Q: What does DFT (r2SCAN) give for the (11-20) As1 Au2 Ba2 Sn1 surface (space group P-6m2) (t_film = 6.9 Å)?
A: The surface energy is 0.7 J/m2.

Q: What does GW (G0W0@PBEsol) give for Ga4AlN3P2 (space group C2)?
A: The calculated smallest direct gap is 2.345 eV.